{"formula": "bare AlN (10-10) substrate", "case": "surface Al atom (bonded to 3 N, and to Cl of the adsorbate; level with the adsorbate-free surface's top heavy atom; Al-N 1.79 to 1.90 Å, Al-adsorbate Cl 2.26 Å; one of 2 alike) beside the adsorbed product of the step TiCl4 → TiCl3* + Cl*, adsorption density 1.08 nm⁻²", "xc": "PBEsol ΔSCF on r²SCAN+rVV10 geometries", "remark": "its lab check passed, but had no case like this; its calibration, in a metal, may not carry over; the product may have lower forms", "Al 2p3/2 core-level binding energy (CLBE, from the surface's pre-adsorption vacuum level, aligned to one measured peak) [eV]": 77.82}